First-principles data

| Formula | Space group | Functional | VRH shear modulus G [GPa] | Modulus of elasticity (Hill average) [GPa] | Elastic constant C11 [GPa] | Elastic constant C12 [GPa] | Elastic constant C13 [GPa] | Elastic constant C33 [GPa] |
|---|---|---|---|---|---|---|---|---|
| ordered Mg0.8Zn0.2S | I-4m2 | SevenNet-0 (machine-learned potential) | 23.65 | 62.25 | 94.74 | 27.40 | 46.93 | 75.93 |